DFT results

| Compound | Symmetry | Case | Method | Remark | Result | lab value |
|---|---|---|---|---|---|---|
| Re2SSeTe2 | - | Po-for-S substitution in a sheet, 1 out of 6 | r²SCAN+SOC | doubtful: it includes the strain energy of another functional's geometry | substitutional energy 1.65 eV | - |
| Y3CuGa2Al3 | P-62m | (10-10) surface, 6.0 Å film | vdW-DF2 | - | N(E) within ~0.2 eV of E_F 0.858 states/eV per atom | - |
| beta-FeB | Pnma | - | DFT-LDA | - | net magnetization 0.55 μB/atom | saturation moment per atom 0.56 μB (FeB type, bulk magnetic measurements) |
| triclinic ScAu8Ga2 | #2 | - | DFT (PBEsol) | - | a-axis length 5.039 Å; b-axis length 5.075 Å; unit cell dimension c 7.545 Å; theoretical density 15.70 g/cm3; mean distance to the closest neighbouring atom 2.708 Å; minimum atomic pair distance r_min 2.662 Å | - |